DFT results

When ZrTi$_3$O$_8$ (P$\bar{4}$m2) (+2.4% (001) biaxial strain, out-of-plane dimension fixed) is calculated with rigid-ion Morse (force field), the energy relative to the unstrained cell is 19.41 meV/atom and the mean in-plane stress, positive in tension is 9.899 GPa. When ScInAl$_2$O$_6$ (R3) (under biaxial strain of -1% in the (11$\bar{2}$0) plane) is calculated with MACE-MPA-0 (machine-learned potential), the energy relative to the unstrained cell is 1.966 meV/atom and the mean in-plane stress, positive in tension is -3.101 GPa. We ran DFT (PBE) on an atomically thin sheet of MoS$_2$ (ε = +2% along the shortest lattice translation, zero transverse strain) and found that its energy relative to the unstrained cell is 4.545 meV/atom and its uniaxial stress, positive in tension is 2.438 N/m. We ran PET-MAD-S 1.6+D3(BJ) (machine-learned potential) on InGaAlSb$_3$ (P3m1) ([1$\bar{1}$00] axis strained uniaxially by -2%) and found that its energy relative to the unstrained cell is 2.562 meV/atom and its uniaxial stress, positive in tension is -1.313 GPa. We ran MACE-MPA-0 (machine-learned potential) on a sheet of ZrSn3S8 (+1.5% uniaxial strain in its plane, at right angles to a shortest lattice vector, other dimensions held) and found that its energy relative to the unstrained cell is 1.902 meV/atom and its uniaxial stress, positive in tension is 0.992 N/m. We ran SevenNet-l3i5 (machine-learned potential) on rhombohedral CsGeCl$_3$ (R3m) ([1$\bar{1}$00] axis strained uniaxially by -0.75%) and found that its energy relative to the unstrained cell is 0.085 meV/atom and its uniaxial stress, positive in tension is -0.108 GPa. When Ti$_2$ZrS$_3$Se$_3$ (P3m1) ([1$\bar{1}$00] axis strained uniaxially by +4.5%) is calculated with rev-vdW-DF2, the energy relative to the unstrained cell is 12.46 meV/atom and the uniaxial stress, positive in tension is 4.396 GPa. When tetragonal ZrO$_2$ ([001] axis strained uniaxially by +3%) is calculated with rigid-ion Morse (force field) (remark: doubtful: this method may have relaxed the cell to another structure than the given one), the energy relative to the unstrained cell is 18.92 meV/atom and the uniaxial stress, positive in tension is 18.14 GPa. We ran rigid-ion Morse (force field) on alpha-LiAlO2 (R-3m) (-1% uniaxial strain along [0001]) and found that its energy relative to the unstrained cell is 0.630 meV/atom and its uniaxial stress, positive in tension is -2.553 GPa. We ran PET-MAD-S 1.6 (machine-learned potential) on GaAlO$_3$ (Cm) ([001] axis strained uniaxially by +1%) and found that its energy relative to the unstrained cell is 0.823 meV/atom and its uniaxial stress, positive in tension is 2.727 GPa. When Ti$_2$SnMoS$_8$ (C2/m) (strained +1.8% in shear between [010] and [100]) is calculated with PET-MAD-S 1.6 (machine-learned potential), the energy relative to the unstrained cell is 0.755 meV/atom and the shear stress is 0.641 GPa. We ran rigid-ion Morse (force field) on Ti3SiO8 (Cmmm) (+3.6% shear strain between [010] and [100]) and found that its energy relative to the unstrained cell is 4.402 meV/atom and its shear stress is 3.946 GPa. When InGaN$_2$ (P3m1) (under biaxial strain of -0.75% in the (0001) plane) is calculated with GFN1-xTB (tight binding), the energy relative to the unstrained cell is 0.843 meV/atom and the mean in-plane stress, positive in tension is -1.226 GPa. When PtVSi (P6$_3$/mmc) (under biaxial strain of -0.75% in the (0001) plane) is calculated with CHGNet 0.3.0 (machine-learned potential), the energy relative to the unstrained cell is 0.647 meV/atom and the mean in-plane stress, positive in tension is -0.879 GPa. We ran MEAM (force field) on TiN ([111] axis strained uniaxially by -0.75%) and found that its energy relative to the unstrained cell is 0.781 meV/atom and its uniaxial stress, positive in tension is -3.496 GPa. When ScAlO$_3$ (R32) (under biaxial strain of +1.5% in the (11$\bar{2}$0) plane) is calculated with rigid-ion Morse (force field), the energy relative to the unstrained cell is 5.307 meV/atom and the mean in-plane stress, positive in tension is 5.495 GPa. When Al$_2$B$_4$N$_5$P (Cm) (under biaxial strain of +0.8% in the (001) plane) is calculated with rev-vdW-DF2, the energy relative to the unstrained cell is 1.346 meV/atom and the mean in-plane stress, positive in tension is 2.240 GPa. We ran PET-OMat-S (machine-learned potential) on SiGe (R3m) (under biaxial strain of -0.5% in the (11$\bar{2}$0) plane) and found that its energy relative to the unstrained cell is 0.616 meV/atom and its mean in-plane stress, positive in tension is -0.873 GPa. We ran MACE-MPA-0 (machine-learned potential) on MnSnN$_2$ (C2/m) (under biaxial strain of +1.6% in the (010) plane) and found that its energy relative to the unstrained cell is 3.272 meV/atom and its mean in-plane stress, positive in tension is 2.705 GPa. We ran PET-OMat-S (machine-learned potential) on InGa2N3 (P63mc) (+3% uniaxial strain along [11-20]) and found that its energy relative to the unstrained cell is 7.810 meV/atom and its uniaxial stress, positive in tension is 6.142 GPa. We ran DFT (PBEsol) on SnSi$_3$C$_4$ (P$\bar{4}$3m) ([111] axis strained uniaxially by -1.2%) and found that its energy relative to the unstrained cell is 2.283 meV/atom and its uniaxial stress, positive in tension is -5.207 GPa. We ran DFT (LDA) on CuI-V ([110] axis strained uniaxially by +1%) and found that its energy relative to the unstrained cell is 0.146 meV/atom and its uniaxial stress, positive in tension is 0.041 GPa. We ran DFT (PBEsol) on Pb4SeSTe2 (P4/mmm) (+3% shear strain between [001] and [110]) and found that its energy relative to the unstrained cell is 1.050 meV/atom and its shear stress is 0.408 GPa. When InGa$_2$P$_3$ (Cm) ([100] axis strained uniaxially by +1.5%) is calculated with GFN1-xTB (tight binding), the energy relative to the unstrained cell is 1.516 meV/atom and the uniaxial stress, positive in tension is 1.386 GPa.